At the rev-vdW-DF2//r2SCAN+rVV10 level, the etch step *AlF2 + HF(g) → *AlF2-F + H (on 1 O) (HF splitting its H-F bond) on fluorinated α-Al2O3(0001), with 5.1 terminal F and 5.1 bridging F per nm² (A<sub>cell</sub> = 1.37 nm²) (remark: not checked against measurements; a higher saddle may lie on the way; other bonds change too; the product isn't quite the equation's) shows an activation energy of the reverse reaction of 0.28 eV.
At the LAK on r2SCAN geometries level, an O atom (bonded to 1 In and 2 Ga at 1.92 to 2.13 Å) in amorphous In-Ga-O with In:Ga = 2:1 (sample 2, generated by quenching, no defect introduced) (remark: such values missed their lab check; a learned potential made the glass) shows a C_Q (e²qQ/h) of ¹⁷O of -3.36 MHz.
According to HSE06 on r2SCAN geometries, a Zn atom (bonded to 4 O; 2.45 Å from the defect) at interstitial H (charge +1; as a hydroxyl; nearest metals Zn at 2.4 Å, In at 2.5 Å, Zn at 2.6 Å, In at 2.7 Å and Ga at 3.0 Å) in amorphous 4:2:3 indium-gallium-zinc oxide (remark: such values missed their lab check; a learned potential made the glass) has a zinc-67 quadrupolar coupling C_Q of 44.4 MHz.
At the LDA level, manganese on the Sc sublattice at the Σ5 (210)[001] symmetric tilt grain boundary in L1₂-ordered Al<sub>3</sub>Sc (solute coverage 2.68 atoms/nm²) shows a Mn solute magnetic moment of 2.62 μB.
According to ωB97M-V//ωB97X-D3(BJ), the gas-phase ion-pair formation e⁻ + MgCp(NHMe) → Mg(NHMe)⁺ + Cp⁻ + e⁻ (remark: not checked against measurements) has a reaction threshold energy from thermochemistry at 0 K of 8.75 eV.
At the DD-r2SCAN level, a V<sub>C</sub> center in 4H-SiC (at the k site of C, total magnetic moment 0 μ_B for q = +2 and 1 μ_B for q = +1) (remark: such values missed their lab check) shows an energy released on relaxing charge state +2 from the equilibrium geometry of charge state +1 to its own of 0.64 eV, a mean number of phonons emitted (Huang–Rhys factor) on relaxing in charge state +2 from the charge +1 geometry of 14, an energy of the effective phonon mode at charge +2, 1D configuration coordinate for the +2/+1 transition of 42 meV, an energy released on relaxing charge state +1 from the equilibrium geometry of charge state +2 to its own of 0.55 eV, a mean number of phonons emitted (Huang–Rhys factor) on relaxing in charge state +1 from the charge +2 geometry of 12 and an energy of the effective phonon mode at charge +1, 1D configuration coordinate for the +2/+1 transition of 41 meV.
According to GGA-PBEsol, perovskite-type KNbO<sub>3</sub> (R3m film in (001) orientation, strained 0% along both in-plane directions, a ≤ b in the pseudocubic basis) (remark: not checked against measurements) has a lattice parameter along the a axis of 4.005 Å, a b-axis length of 4.005 Å, a c-axis length of 4.005 Å, a cell volume per formula unit of 64.23 Å³, a mean angle subtended at a shared anion by adjacent octahedral cations of 171.8 ° and a largest absolute difference between a cell angle and 90° of 0.1 °.
At the a collision-limit estimate on PBE0-D3(BJ) with Lindemann falloff level, the gas-phase reaction CH3C(CH3)NH → CH3C(CH3)N + H (remark: not checked against measurements) shows an upper-limit log10 k (k in s⁻¹) at 300 °C with 100 Pa of N<sub>2</sub> as bath gas of -16.6.